Ca2CdAs2 [Cmc2_1] | r2SCAN | compression modulus 47 GPa